crystal & space group & case & method & result & expt. \\
\hline
MoSe$_2$Te$_2$W & P3m1, No. 156 & at 1 GPa & PBE+D3(BJ) & ΔV/V -1.843 % & - \\
HfN$_2$Zr & P$\bar{6}$m2, No. 187 & -0.5% uniaxial strain along [1-100] & WC & density of states within about 0.2 eV of the Fermi energy 0.265 states/eV per atom & - \\
Ge7Sn & P3m1 & - & DFT-PBEsol & E$_{form}$ 0.0 eV atom⁻¹ & - \\
EuHfKNbO$_6$ & P4/nmm, No. 129 & - & DFT-PBEsol & calculated E$_{gap}$ 0.0 eV & - \\
MgCdZn2O4 & Cm & +1.5% uniaxial strain along [010] & PET-OMat-S (machine-learned potential) & mean atomic volume 13 Å3/atom & - \\
Nb$_2$SeTe$_3$ & - & sheet, +1.6% uniaxial strain along a shortest lattice vector & DFT-PBEsol & vacuum work function 5.2 eV & - \\
KLaSiS4 & P21/m & -0.5% uniaxial strain along [100] & DFT-r2SCAN & lattice parameter a 6.579 Å; unit-cell edge length b 6.625 Å; unit-cell parameter c 8.727 Å; calculated density 3.055 g/cm3; average nearest-neighbor distance 2.390 Å; min. La–1NN distance 2.887 Å & unstrained KLaSiS4 (monoclinic): density = 3.127 g/cm³ (single crystal, from X-ray cell) \\
O$_8$SiTiZr$_2$ & Cmm2, No. 35 & - & DFT-PBEsol & lowest zone-center optical phonon frequency (negative if imaginary) -79.23 cm⁻¹; mean clamped-ion dielectric constant 5.510; zero-frequency electronic refractive index (directional average) 2.347 & - \\